Computed values

According to r2SCAN meta-GGA, Mg solute at the Σ9(221)[1-10] STGB in fcc Cu (solute on the most highly compressed Cu site, 0.77 nm² of boundary per solute atom) (remark: this method missed its lab check) has a segregation energy from a substitutional site in bulk Cu (negative if bound) of 0.06 eV.